We ran HSE06@PBE on the (100) facet of tetragonal Zn2CdS2Se [I-4m2] (9.9 Å slab) and found that its calculated smallest direct gap is 2.707 eV.
We ran PET-OMat-S (machine-learned potential) on orthorhombic PtCoSi2 [Pmc21] and found that its volume is 13.5 Å³/atom.
We ran vdW-DF-cx on the (11-20) facet of trigonal GaBN2 [P3m1] (8.6 Å slab) and found that its ionization energy is 5.21 eV.
We ran DFT-LDA on monoclinic Ga2Al3In3As8 [Pm] and found that its hole mass (harmonic mean over directions) is 0.101 m_e and its energy of mixing from In3Ga5As8 and In3Al5As8 in the Amm2 structure is 0.209 meV/atom.